First-principles data

At the CHGNet 0.3.0 (machine-learned potential) level, Sr2OsZnO6 (C2/m) shows a softest optical mode frequency at q = 0 (negative if unstable) of 53.88 cm⁻¹.